RPBE predicts that P substituting for Al at the Σ3 (112)[1-10] symmetric tilt grain boundary in CsCl-type RuAl (1.15 solute atoms per nm²) (remark: not checked against measurements; the solute's site lies off the boundary plane) has a ΔE_seg, most stable site, referenced to the like site in bulk RuAl (negative for binding) of 0.01 eV.